Calculated properties

| Formula | Space group | Case | Theory | Result |
|---|---|---|---|---|
| LiMg2AlO4 | Cmmm | - | r²SCAN | ion-clamped dielectric constant (r²SCAN) 2.95 |
| Ti2VB2C2 | R3m, rhombohedral | - | r²SCAN | formation enthalpy -0.89 eV/atom |
| atom of mercury dislodged from its site in a GaSb lattice held at +1% strain | - | - | VASP (LDA) | barrier to recombination 0.106 eV; ΔV_rel of the defect pair -9.23 Å3 |
| BaCeN2 | P4/nmm | - | r²SCAN | calculated density 6.07 g cm⁻³; decomposition energy ΔE_d (compound minus competing phases) 25 meV/atom; crystal binding energy relative to isolated atoms 5.15 eV/atom |
| TlBiCl6(010) | C2/m, monoclinic | - | r²SCAN+rVV10 | E_vac − E_VBM (semilocal DFT) 7.77 eV; semi-local DFT electron affinity (EA) 6.06 eV |
| Ru: the Ru(0001) surface with 1 B and 2 C added, structure fc66db | - | - | Our DFT code (PBEsol) | E − E_initial -1.63 eV |
| BaPd | Cmcm, orthorhombic | - | PBE | mean atomic volume 31.2 Å³ per atom |
| BAs grown at 900 °C (anion share 1) with Be at a doping level of 10^19.2 cm⁻³ | - | - | HSE06 (33% exact exchange in cubic BN) with charge corrections | acceptor level measured from the valence-band edge 0.0488 eV |
| Li2BaTiS4(100) | I-42m, tetragonal | - | band alignment in G0W0 (on r²SCAN's bands) | ionization energy (G0W0) 7.64 eV; G0W0 electron affinity of the most stable surface 3.86 eV |
| SrIr2Si2 | I4/mmm, tetragonal | - | r²SCAN | formation enthalpy -0.96 eV/atom |
| SmOsSi3 | I4mm, tetragonal | - | r²SCAN | mean atomic volume 17.6 Å³ per atom |
| Tl2Sr3Pb2F12 | C2/m, monoclinic | - | r²SCAN | calculated density 6.18 g cm⁻³; decomposition energy ΔE_d (compound minus competing phases) 23 meV/atom; crystal binding energy relative to isolated atoms 4.54 eV/atom |
| ScRhSi | Pnma | (001) surface | r²SCAN | vacuum work function 2.95 eV |
| YTeBr | Pmmn, orthorhombic | - | r²SCAN+D4 | calculated density 4.66 g cm⁻³; decomposition energy ΔE_d (compound minus competing phases) 17 meV/atom |
| Al2O3: α-Al2O3 with 1 C and 1 H added, and 1 Al and 2 O removed, in charge state +2, structure b4fa1c | - | - | Our DFT code (PBEsol) | E − E_initial -1.50 eV |
| LaTh2SbO4 | P4/mmm, tetragonal | - | PBE | formation enthalpy -3.14 eV/atom |